crystal; symmetry; case; method; remark; formation energy [eV]
AgTlS; Pnma; neutral Cu interstitial, 24-atom cell, from the pure elements; r²SCAN; -; 1.09
Ta3W; #123; neutral N_i center, 32-atom supercell, W-rich conditions; GGA-PBEsol; -; -2.12
InGa4NAs4; #160; neutral V_N center, relative to the pure elements, supercell of 40 atoms; LDA; doubtful: it includes the strain energy of another functional's geometry; 1.29
ordered In0.75Ga0.25Sb; #115; neutral Sb_i center, relative to the pure elements, supercell of 32 atoms; PET-MAD-S 1.6 (machine-learned potential); -; 3.07
TiNbWN3; #174; neutral W_Ti center, relative to the pure elements, supercell of 36 atoms; HSE; doubtful: it includes the strain energy of another functional's geometry; 3.33
GdBiO3; #8; neutral V_O center (site 2 of 4), relative to the pure elements, supercell of 30 atoms; GGA-PBEsol; -; 4.28
Au5Ag4In3; #8; neutral V_In center (next to 3 Ag, 3 Au and 6 In), relative to the pure elements, supercell of 36 atoms; BLYP; doubtful: it includes the strain energy of another functional's geometry; -0.59
MgYSn2; #121; neutral Y_Mg center, relative to the pure elements, supercell of 32 atoms; HSE; doubtful: it includes the strain energy of another functional's geometry; -0.83
ordered CdS0.5Se0.25Te0.25; #38; neutral S_Te center, relative to the pure elements, supercell of 32 atoms; PET-OMat-S (machine-learned potential); -; -0.51
Co2PdNi6; #12; neutral Co_Pd center, relative to the pure elements, supercell of 36 atoms; r²SCAN; -; -0.23
AcPtI; -; neutral Ac vacancy in a sheet, 24-atom cell, from the pure elements; r²SCAN; -; 4.29
In7P2As2Sb3; I-4m2; neutral As interstitial, 28-atom cell, from the pure elements; rVV10; doubtful: it includes the strain energy of another functional's geometry; 2.32
CaLaCo4; F-43m; neutral La-on-Ca antisite, 24-atom cell, from the pure elements; optB88-vdW; doubtful: it includes the strain energy of another functional's geometry; -0.36
ordered PbS0.5Te0.5; #166; neutral Pb_S center, relative to the pure elements, supercell of 32 atoms; MACE-MPA-0 (machine-learned potential); -; 2.21
ordered Rb1.5K0.5ZnGe; #6; neutral H_i center, relative to the pure elements, supercell of 32 atoms; r²SCAN; -; 0.47
CASN; #4; neutral V_Si center, relative to the pure elements, supercell of 36 atoms; SevenNet-0+D3(BJ) (machine-learned potential); -; 10.43
Ba2Ca2PBiO; I4mm; neutral Ba vacancy (14-fold site), 35-atom cell, from the pure elements; GGA-PBEsol; doubtful; 3.68
Y6GaAs2Se3; C2/m; neutral C interstitial, 36-atom cell, from the pure elements; r2SCAN+SOC; doubtful: it includes the strain energy of another functional's geometry; 1.09
rock salt lead polonide; -; neutral H_i center, 32-atom supercell, Po-rich conditions; r²SCAN; -; 1.93
ScCu5Sn2; #123; neutral V_Sn center (12-fold site), relative to the pure elements, supercell of 32 atoms; HSE; doubtful: it includes the strain energy of another functional's geometry; 2.43
In3GaAl3As7; Imm2; neutral As vacancy (site 3 of 7), 28-atom cell, from the pure elements; GGA-PBEsol; -; 2.74
Ca2NiAuN; #123; neutral V_Ca center, relative to the pure elements, supercell of 30 atoms; PET-OMat-S (machine-learned potential); -; 2.56
ordered Hf0.25Zr0.75Co; #47; neutral Co_Zr center (site 1 of 2), relative to the pure elements, supercell of 32 atoms; GGA-PBEsol; -; 0.24
Ca3Pt2Ge3; #11; neutral Pt_i center, relative to the pure elements, supercell of 32 atoms; TM; doubtful: it includes the strain energy of another functional's geometry; 0.70